compound & case & theory & result \\
\hline
intermediate in the aqueous cleavage of the Ge-O bond of Ge(GeH3)2(OH)-OGeH3 (a cluster model of germanium's native oxide) by OH⁻ & 3 further explicit waters, etchant at 1 mol/L, associative path; at this point: adduct & B3LYP-D4/C-PCM & Ge–O_LG distance (LG: leaving group) 2.034 angstrom \\
the first transition state in the aqueous cleavage of the Ge-O bond of Ge(GeH3)3-OGeH3 (a cluster model of germanium's native oxide) by HF with H3O⁺ & 3 further explicit waters, etchant at 1 mol/L, its parts already together, associative path; at this point: Ge-F forms and H transfer & B3LYP-D4/C-PCM & Ge–O_LG distance (LG: leaving group) 2.100 angstrom; imaginary frequency magnitude 77 cm⁻¹; d(Ge–F) of the forming bond 2.247 angstrom; angle between the forming bond and the leaving-group bond 179 ° \\